Hf<sub>2</sub>SiGeO<sub>8</sub> (P-4m2)
functional: r2SCAN0
remark: doubtful: it includes the strain energy of another functional's geometry
HfSiO<sub>4</sub>–HfGeO<sub>4</sub> mixing energy (F-43m endmembers as reference): 1.975 meV per atom